Computed values

| Crystal | System | Theory | Remark | Vertical (-2 → -1) level relative to the valence band maximum of 4H-SiC [eV] | Franck-Condon relaxation energy in charge state -1 after the vertical transition from -2 [eV] | Mass-weighted displacement ΔQ between charge states -1 and -2 [amu^½ Å] |
|---|---|---|---|---|---|---|
| an O vacancy near the interface of SiO2 on the polar faces of 4H-SiC | 1.7 Å into the amorphous SiO2 from interface 2, the C face, (000-1), of 4H-SiC against SiO2, at a site bonded to 2 Si | HSE | one site in one model; one charge is only metastable; this method missed its lab check | 2.30 | 1.09 | 2.8 |